First-principles data

1. AlOF in Pmn21: r2SCAN meta-GGA volume 9.3 Å^3/atom
2. VNiGe in Pnma: DFT (PBE) calculated band-gap energy 0.00 eV